First-principles data

rock-salt manganese monoxide in Fm-3m by HSE06 (on a learned potential's structures, which DFT didn't relax again where its forces were small, with any size correction from that potential's own relaxations, and in HSE06's lattice) (remark: here with no correction for the supercell's size) -> E<sub>m</sub> (Cu_i, lowest-barrier path, HSE06) 0.311 eV
WScO<sub>4</sub> in Cmmm by a search for hops corrected in HSE06 (with a learned potential, which alone relaxed some or all structures) -> E<sub>m</sub> (Cu_i, lowest-barrier path, HSE06) 0.366 eV
HfBaN<sub>2</sub> in P4/nmm by a search for hops corrected in HSE06 (with a learned potential, which alone relaxed some or all structures) -> E<sub>m</sub> (Cu_i, lowest-barrier path, HSE06) 1.282 eV
gadolinium orthogallate in Pnma by HSE06 (on a learned potential's structures, which DFT didn't relax again where its forces were small, with any size correction from that potential's own relaxations, and in HSE06's lattice) -> E<sub>m</sub> (Cu_i, lowest-barrier path, HSE06) 0.683 eV
CoSnB<sub>2</sub>O<sub>6</sub> in R-3, ion: Cu, by: interstitial, directions: 1 by a search for hops corrected in HSE06 (with a learned potential, which alone relaxed some or all structures) (remark: here with no correction for the supercell's size) -> E<sub>m</sub> (Cu_i, lowest-barrier path, HSE06) 0.547 eV
takedaite (tricalcium diborate) by a search for hops corrected in HSE06 (with a learned potential, which alone relaxed some or all structures) -> E<sub>m</sub> (Cu_i, lowest-barrier path, HSE06) 0.597 eV
pyrochlore Mn<sub>2</sub>Lu<sub>2</sub>O<sub>7</sub> by HSE06 (on a learned potential's structures, which DFT didn't relax again where its forces were small, with any size correction from that potential's own relaxations, and in HSE06's lattice) -> E<sub>m</sub> (Cu_i, lowest-barrier path, HSE06) 2.013 eV
MnFeNb4O12 in P21212 by a search for hops corrected in HSE06 (with a learned potential, which alone relaxed some or all structures) -> E<sub>m</sub> (Cu_i, lowest-barrier path, HSE06) 0.118 eV
V<sub>2</sub>Si<sub>4</sub>O<sub>11</sub> in P-1 by a search for hops corrected in HSE06 (with a learned potential, which alone relaxed some or all structures) -> E<sub>m</sub> (Cu_i, lowest-barrier path, HSE06) 1.469 eV
breyite (calcium metasilicate) in P-1, ion: Cu, by: interstitial, directions: 1 by a search for hops corrected in HSE06 (with a learned potential, which alone relaxed some or all structures) (remark: here with no correction for the supercell's size) -> E<sub>m</sub> (Cu_i, lowest-barrier path, HSE06) 0.87 eV
TiBiO<sub>3</sub>Cl in Pnma, ion: Cu, by: interstitial, directions: 1 by HSE06 (on a learned potential's structures, which DFT didn't relax again where its forces were small, with any size correction from that potential's own relaxations, and in HSE06's lattice) -> E<sub>m</sub> (Cu_i, lowest-barrier path, HSE06) 0.689 eV
Bi2Ge2O7 in C2/m by a search for hops corrected in HSE06 (with a learned potential, which alone relaxed some or all structures) (remark: here with no correction for the supercell's size) -> E<sub>m</sub> (Cu_i, lowest-barrier path, HSE06) 0.431 eV
strontium hafnate in Pnma, ion: Cu, by: interstitial, directions: 1 by HSE06 (on a learned potential's structures, which DFT didn't relax again where its forces were small, with any size correction from that potential's own relaxations, and in HSE06's lattice) (remark: here with no correction for the supercell's size) -> E<sub>m</sub> (Cu_i, lowest-barrier path, HSE06) 0.888 eV
scandia in R-3, ion: Cu, by: interstitial, directions: 1 by a search for hops corrected in HSE06 (with a learned potential, which alone relaxed some or all structures) -> E<sub>m</sub> (Cu_i, lowest-barrier path, HSE06) 1.218 eV
cubic pyrochlore cadmium pyroniobate by a search for hops corrected in HSE06 (with a learned potential, which alone relaxed some or all structures) -> E<sub>m</sub> (Cu_i, lowest-barrier path, HSE06) 1.671 eV
La<sub>2</sub>Sr<sub>2</sub>O<sub>5</sub> in Cmce by HSE06 (on a learned potential's structures, which DFT didn't relax again where its forces were small, with any size correction from that potential's own relaxations, and in HSE06's lattice) -> E<sub>m</sub> (Cu_i, lowest-barrier path, HSE06) 0.896 eV
Mn3TeO6 in R-3 by HSE06 (on a learned potential's structures, which DFT didn't relax again where its forces were small, with any size correction from that potential's own relaxations, and in HSE06's lattice) -> E<sub>m</sub> (Cu_i, lowest-barrier path, HSE06) 0.455 eV
CaGeN in P-3m1, ion: Cu, by: interstitial, directions: 1 by a search for hops corrected in HSE06 (with a learned potential, which alone relaxed some or all structures) -> E<sub>m</sub> (Cu_i, lowest-barrier path, HSE06) 1.243 eV
V4SrBaN8 in P-31m, no. 162, ion: Cu, by: interstitial, directions: 1 by a search for hops corrected in HSE06 (with a learned potential, which alone relaxed some or all structures) -> E<sub>m</sub> (Cu_i, lowest-barrier path, HSE06) 0.599 eV
SnFeLiO<sub>4</sub> in Imma by HSE06 (on a learned potential's structures, which DFT didn't relax again where its forces were small, with any size correction from that potential's own relaxations, and in HSE06's lattice) -> E<sub>m</sub> (Cu_i, lowest-barrier path, HSE06) 0.444 eV
β-yttrium pyrosilicate by a search for hops corrected in HSE06 (with a learned potential, which alone relaxed some or all structures) -> E<sub>m</sub> (Cu_i, lowest-barrier path, HSE06) 0.432 eV
cubic BZO in Pm-3m by HSE06 (on a learned potential's structures, which DFT didn't relax again where its forces were small, with any size correction from that potential's own relaxations, and in HSE06's lattice) -> E<sub>m</sub> (Cu_i, lowest-barrier path, HSE06) 1.329 eV
geikielite (magnesium metatitanate) in R-3, ion: Cu, by: interstitial, directions: 1 by HSE06 (on a learned potential's structures, which DFT didn't relax again where its forces were small, with any size correction from that potential's own relaxations, and in HSE06's lattice) -> E<sub>m</sub> (Cu_i, lowest-barrier path, HSE06) 1.752 eV
TiCa<sub>6</sub>O<sub>8</sub> in Fm-3m, ion: Cu, by: interstitial, directions: 1 by a search for hops corrected in HSE06 (with a learned potential, which alone relaxed some or all structures) -> E<sub>m</sub> (Cu_i, lowest-barrier path, HSE06) 3.26 eV
ZnCa<sub>2</sub>N<sub>2</sub> in I4/mmm by a search for hops corrected in HSE06 (with a learned potential, which alone relaxed some or all structures) (remark: here with no correction for the supercell's size) -> E<sub>m</sub> (Cu_i, lowest-barrier path, HSE06) 1.099 eV
SnHf<sub>2</sub>O<sub>6</sub> in C2/m by a search for hops corrected in HSE06 (with a learned potential, which alone relaxed some or all structures) -> E<sub>m</sub> (Cu_i, lowest-barrier path, HSE06) 0.164 eV
α-quartz GeO2 in P3121 by a search for hops corrected in HSE06 (with a learned potential, which alone relaxed some or all structures) -> E<sub>m</sub> (Cu_i, lowest-barrier path, HSE06) 0.139 eV
brookite titania in Pbca by HSE06 (on a learned potential's structures, which DFT didn't relax again where its forces were small, with any size correction from that potential's own relaxations, and in HSE06's lattice) -> E<sub>m</sub> (Cu_i, lowest-barrier path, HSE06) 0.687 eV
TbLiO<sub>2</sub> in Pnma by HSE06 (on a learned potential's structures, which DFT didn't relax again where its forces were small, with any size correction from that potential's own relaxations, and in HSE06's lattice) -> E<sub>m</sub> (Cu_i, lowest-barrier path, HSE06) 0.391 eV
monocalcium aluminate in P2<sub>1</sub> by a search for hops corrected in HSE06 (with a learned potential, which alone relaxed some or all structures) -> E<sub>m</sub> (Cu_i, lowest-barrier path, HSE06) 1.369 eV
gallium ferrite in R-3, ion: Cu, by: interstitial, directions: 1 by HSE06 (on a learned potential's structures, which DFT didn't relax again where its forces were small, with any size correction from that potential's own relaxations, and in HSE06's lattice) (remark: here with no correction for the supercell's size) -> E<sub>m</sub> (Cu_i, lowest-barrier path, HSE06) 1.178 eV
VTaO<sub>5</sub> in Pnma by a search for hops corrected in HSE06 (with a learned potential, which alone relaxed some or all structures) (remark: here with no correction for the supercell's size) -> E<sub>m</sub> (Cu_i, lowest-barrier path, HSE06) 0.429 eV